C34H16 (P2_1/c) by PBEsol+D3(BJ) -> theoretical smallest direct gap 1.503 eV
Mo3 S2 Te6 Ti1 (P3m1) by r2SCAN+rVV10 -> theoretical band gap 0.0 eV
Cd1 O4 Sn1 Zn2 (P2/m) by DFT (r2SCAN) -> mean distance between the cadmium site and the 6 closest atoms 2.399 Å
Fe4Ga3Si (Im-3m) by MACE-MPA-0 (machine-learned potential) -> volume per atom 12 Å³/atom
ordered NaMgAs0.5P0.5 (P-4m2) by PET-OMAD-S (machine-learned potential) -> elastic stiffness coefficient c44 22.46 GPa, Poisson's ratio (Hill) 0.242, longitudinal wave speed cL in a polycrystal 5.495 km s⁻¹, speed of sound (shear waves, polycrystal) 3.206 km s⁻¹, Debye temperature ΘD from the average sound velocity 378.1 K
Cr11 Si5 (Pm-3m) by DFT (r2SCAN) (remark: doubtful) -> density ρ 6.187 g/cm^3, average nearest-neighbor distance 2.485 Å, a 5.761 Å, mean distance between the chromium site and the 8 closest atoms 2.496 Å
HfVCoSi2 (I-4m2), on the lattice of HfZrCoSi2 by DFT (LDA) -> D(E) averaged from about 0.2 eV below to about 0.2 eV above EF 1.159 states/eV per atom, spin polarisation of the electronic states near the Fermi level 56.02 %, maximum local spin moment 1.806 μ_B, E_MAE (easy axis > 0) 0.099 meV/atom, MCA energy density (+ easy axis, − easy plane) 1.009 MJ/m³, orbital moment of the most magnetic element -0.070 μ_B
SrCd3Ga2 (P6/mmm) by DFT-PBEsol (remark: without LO-TO splitting) -> ω_max(Γ) 184 cm^-1
O6 Pb1 Sr2 Ti1 (P4mm) by MACE-MPA-0 (machine-learned potential) (remark: doubtful: it relaxed to a cell whose proportions differ from the given one's by over 8%) -> Voigt–Reuss–Hill shear modulus 33.80 GPa, Young's modulus E in the Hill approximation 88.29 GPa, elastic stiffness coefficient c11 154.6 GPa, elastic stiffness coefficient c12 76.54 GPa, elastic stiffness coefficient c13 53.99 GPa, elastic stiffness coefficient c33 72.65 GPa
InAl3N4 (Pm), +3% biaxial strain in the (001) plane by GW (G₀W₀@PBE) -> theoretical smallest direct gap 3.207 eV
In4BP5 (R3m), on the lattice of Ga4BP5 by r2SCAN+SOC -> D(E) averaged from about 0.2 eV below to about 0.2 eV above EF 0.021 states/eV per atom
Ga2 Po4 Zn1 (Fmm2) by DFT (r2SCAN) (remark: doubtful: it includes the strain energy of another functional's geometry) -> energy per atom referenced to the I-4 atomic arrangement 7.870 meV/atom
ordered ZnSnSe1.5Te0.5 (P4mm) by hybrid DFT (HSE06) (remark: doubtful: it includes the strain energy of another functional's geometry) -> formation energy from the elements -0.4 eV per atom
Bi2 F8 Fe1 (C2/m), (001)-plane biaxial strain: +1.5% by DFT (r2SCAN) -> theoretical band gap 1.0 eV
As1 K1 Sn1 (P6_3mc) by GW (G₀W₀@PBE) -> theoretical smallest direct gap 0.565 eV
TiCu2Al (Fm-3m), -1.2% biaxial strain in the (111) plane by DFT (r2SCAN) -> D(E) averaged from about 0.2 eV below to about 0.2 eV above EF 0.391 states/eV per atom, Fermi velocity averaged over the Fermi surface 5.392 10⁵ m/s, elastic strain energy 4.333 meV/atom, half-trace of the in-plane stress tensor (compression negative) -4.170 GPa
Hf2 O8 Si1 Zr1 (P-42m) by GAM -> photon energy at which the absorption coefficient reaches 10 μm⁻¹ 5.009 eV, reflectance at 589 nm 14.70 %, index of refraction at 589 nm 2.244, extinction coefficient at 589 nm 0.000, index of refraction at 193 nm 2.737, extinction coefficient at 193 nm 1.035
Ce1 Cu1 Hf2 N4 (Cmcm) by MACE-MPA-0 (machine-learned potential) -> volume per atom 12 Å³/atom
Cd1 Ni3 (I4/mmm) by DFT (r2SCAN) -> D(E) averaged from about 0.2 eV below to about 0.2 eV above EF 1.004 states/eV per atom, Fermi velocity averaged over the Fermi surface 2.437 10⁵ m/s, spin polarisation of the electronic states near the Fermi level -68.93 %, Voigt–Reuss–Hill shear modulus 52.86 GPa, Young's modulus E in the Hill approximation 143.2 GPa, elastic stiffness coefficient c11 198.9 GPa
Ca1 O4 P2 (I4/mmm) by DFT-PBEsol (remark: without LO-TO splitting) -> ω_max(Γ) 1001 cm^-1
Au1 Ba2 O6 Y1 (P4/mmm), P4/mmm ordering, 67% unlike pairs by hybrid DFT (HSE06) (remark: doubtful) -> D(E) averaged from about 0.4 eV below to about 0.4 eV above EF 0.395 states/eV per atom
Ag2 Co2 Cu3 (R3m), pressurized to 6 GPa by DFT-PBEsol -> a 2.597 Å, lattice parameter c 44.30 Å, density ρ 10.09 g/cm^3, average nearest-neighbor distance 2.521 Å, minimum distance from Co to its nearest neighbors 2.460 Å, d_max from Co to its first coordination shell 2.680 Å
strontium hexafluorozirconate (Fm-3m), using the SrTiF6 cell parameters by DFT (LDA) (remark: doubtful) -> hole effective mass (harmonic mean over directions) 5.046 mₑ
Ni1 Ru5 Si6 (C2/m) by DFT (r2SCAN) -> D(E) averaged from about 0.4 eV below to about 0.4 eV above EF 0.414 states/eV per atom